Q: What does PET-OMat-S+D3(BJ) (machine-learned potential) give for B3Sb2P (Cmc21)?
A: The ΔH$_{mix}$ relative to BP (P63mc) and BSb (P63mc) is 31.45 meV/atom.